First-principles data

crystal & space group & functional & theoretical band-gap energy [eV] \\
\hline
KMgBO3 & P2_13, cubic & r2SCAN & 5.14 \\